Simulation summary

[11̄00](112̄6) STGB of hcp Zr
functional: RPBE
remark: not checked against measurements; a lower structure may exist; the work of separation may be too high; may not be converged; may depend on the cell's size
work of separation: 2.81 J/m²

CpH adsorbed on bare Mo(110), molecularly adsorbed at 0.89 per nm²
functional: rev-vdW-DF2
shortest bond from adsorbate C to surface Mo: 2.25 Å

Ir_n cluster (n = 4) adsorbed on a 1T-phase PtSe₂ monolayer, not reacted with the substrate
functional: HSE06+D3(BJ)//r²SCAN+rVV10
remark: the same calculation in r2SCAN+rVV10 missed its lab check; a much lower form may have been missed; rests on an intact structure that is metastable against reacting with the surface; the program warned about an electronic state
energy of the heaped or upright form less the flat-lying form: -0.86 eV

SiH₃CH₂CHCH₂* → CH₂CHCH₂* + SiH₃* reaction on nickel-terminated δ-Ni₂Si(100) (axes b < a < c)
functional: RPBE//rev-vdW-DF2
remark: not checked against measurements
reaction energy (each species adsorbed separately): -0.10 eV